| compound | system | method | remark | result |
|---|---|---|---|---|
| deprotonation of [TaF$_2$(OH)$_3$(H$_2$O)] to [TaOF$_2$(OH)$_2$(H$_2$O)]⁻ and H⁺ in aqueous solution | - | r2SCAN-D4/SMD//B3LYP-D4 with no outer waters and a literature proton hydration energy | the same calculation in ωB97M-V/SMD missed its lab check; the method's mean absolute error on like measurements is 4.0 log units | acid dissociation exponent at 25 °C 3.6 |
| dissociation of aqueous [Pt(C$_6$H$_5$N$_3$)(H$_2$O)$_3$]²⁺ into [Pt(C$_6$H$_5$N$_3$)(OH)(H$_2$O)$_2$]⁺ and H⁺ | ligand, in any protonation state: benzotriazole | LC-ωPBE-D3(BJ)/SMD//B3LYP-D4 with no outer waters and a literature proton hydration energy | the same calculation in ωB97M-V/SMD missed its lab check; the method's mean absolute error on like measurements is 4.1 log units | acid dissociation exponent at 25 °C 0.3 |
| reaction [Ca(C$_2$H$_5$O$_7$P$_2$)(H$_2$O)$_6$]⁻(aq) ⇌ [Ca(C$_2$H$_4$O$_7$P$_2$)(H$_2$O)$_5$]²⁻(aq) + H$_2$O + H⁺(aq) | ligand, in any protonation state: 1-hydroxyethane-1,1-diphosphonate | PBE0-D3(BJ)/SMD//B3LYP-D4 with no outer waters and a literature proton hydration energy | the same calculation in ωB97M-V/SMD missed its lab check; the method's mean absolute error on like measurements is 4.1 log units | acid dissociation exponent at 25 °C 11.7 |
| dissociation of aqueous [Zr(C$_6$H$_6$O$_7$)(H$_2$O)$_5$]²⁺ into [Zr(C$_6$H$_5$O$_7$)(H$_2$O)$_5$]⁺ and H⁺ | ligand, in any protonation state: citrate | ωB97M-V/SMD//B3LYP-D4 with 12 explicit outer waters | this method missed its lab check; the method's mean absolute error on like measurements is 1.6 log units | acid dissociation exponent at 25 °C -1.5; standard reaction Gibbs energy at 25 °C -8.8 kJ/mol |